DFT results

formula & symmetry & functional & result \\
\hline
Ca$_{2}$Co$_{2}$Rh$_{2}$IrB$_{4}$ & Fmmm & r²SCAN & Co quadrupolar coupling constant C$_{Q}$ (absolute value) 24.1 MHz; highest Co NQR frequency 5.06 MHz; electric field gradient V$_{zz}$ at Rh 12.7 ×10²¹ V/m²; EFG asymmetry parameter η at the Rh site 0.51; electric field gradient V$_{zz}$ at B 0.81 ×10²¹ V/m²; EFG asymmetry parameter η at the B site 0.64 \\
MnSnOCl$_{2}$ & Cmcm & r2SCAN+U+rVV10 & Cl quadrupolar coupling constant C$_{Q}$ (absolute value) 2.85 MHz; highest Cl NQR frequency 1.44 MHz \\
V$_{2}$CrGe & P4$_{2}$/mmc & r²SCAN & Cr quadrupolar coupling constant C$_{Q}$ (absolute value) 4.05 MHz; highest Cr NQR frequency 2.03 MHz; electric field gradient V$_{zz}$ at Ge 2.58 ×10²¹ V/m²; EFG asymmetry parameter η at the Ge site 0.66; Ge quadrupolar coupling constant C$_{Q}$ (absolute value) 12.2 MHz; highest Ge NQR frequency 1.97 MHz \\
SrMgAgGe$_{2}$ & I$\bar{4}$m2 & r²SCAN & Mg quadrupolar coupling constant C$_{Q}$ (absolute value) 4.00 MHz; highest Mg NQR frequency 1.20 MHz; electric field gradient V$_{zz}$ at Ag -3.36 ×10²¹ V/m²; EFG asymmetry parameter η at the Ag site 0.00; electric field gradient V$_{zz}$ at Ge -7.31 ×10²¹ V/m²; EFG asymmetry parameter η at the Ge site 0.63 \\
Tl3Zn2NiF9 & P-3m1 & r2SCAN+U & Ni quadrupolar coupling constant C$_{Q}$ (absolute value) 0.038 MHz; highest Ni NQR frequency 0.019 MHz \\
Mg$_{2}$PdIn$_{8}$ & P4/mmm & r²SCAN & Pd quadrupolar coupling constant C$_{Q}$ (absolute value) 3.38 MHz; highest Pd NQR frequency 1.01 MHz \\
ZrTi$_{2}$Nb & Pmma & r²SCAN & Ti quadrupolar coupling constant C$_{Q}$ (absolute value) 6.32 MHz; highest Ti NQR frequency 1.31 MHz; electric field gradient V$_{zz}$ at Nb 9.56 ×10²¹ V/m²; EFG asymmetry parameter η at the Nb site 0.11; Nb quadrupolar coupling constant C$_{Q}$ (absolute value) 74.0 MHz; highest Nb NQR frequency 12.3 MHz \\
Ba3Ti2VO9 & C2/m & r2SCAN+U & V quadrupolar coupling constant C$_{Q}$ (absolute value) 0.257 MHz; highest V NQR frequency 0.055 MHz \\
ScCu & Pnma & r²SCAN & Cu quadrupolar coupling constant C$_{Q}$ (absolute value) 27.7 MHz; highest Cu NQR frequency 14.1 MHz \\
K2NaScF6 & I4/m & r²SCAN & Na quadrupolar coupling constant C$_{Q}$ (absolute value) 0.225 MHz; highest Na NQR frequency 0.113 MHz; electric field gradient V$_{zz}$ at Sc 0.22 ×10²¹ V/m²; EFG asymmetry parameter η at the Sc site 0.00; Sc quadrupolar coupling constant C$_{Q}$ (absolute value) 1.18 MHz; highest Sc NQR frequency 0.254 MHz \\
Y$_{2}$FeRh$_{4}$B$_{4}$ & Fmmm & r²SCAN & B quadrupolar coupling constant C$_{Q}$ (absolute value) 0.817 MHz; highest B NQR frequency 0.466 MHz \\
Ca$_{2}$Au$_{4}$InGa$_{3}$ & P$\bar{4}$m2 & r²SCAN & In quadrupolar coupling constant C$_{Q}$ (absolute value) 115 MHz; highest In NQR frequency 19.2 MHz \\
Ca$_{4}$Ir$_{7}$As$_{6}$ & Im$\bar{3}$m & r²SCAN & As quadrupolar coupling constant C$_{Q}$ (absolute value) 23.1 MHz; highest As NQR frequency 11.6 MHz \\
V$_{3}$SBr$_{6}$Cl & Cm & r2SCAN+U+rVV10 & Cl quadrupolar coupling constant C$_{Q}$ (absolute value) 5.88 MHz; highest Cl NQR frequency 2.97 MHz \\
VNi$_{4}$Pd$_{3}$ & I4/mmm & r²SCAN & Ni quadrupolar coupling constant C$_{Q}$ (absolute value) 9.00 MHz; highest Ni NQR frequency 4.51 MHz \\
TlPb$_{2}$LaBr$_{8}$ & P2/m & r2SCAN+rVV10 & La quadrupolar coupling constant C$_{Q}$ (absolute value) 15.2 MHz; highest La NQR frequency 3.09 MHz \\